* ZrTiTa4Mo6 (No. 12), at 5 GPa: PET-OMat-S (machine-learned potential) cell volume per atom 16.5 Å³/atom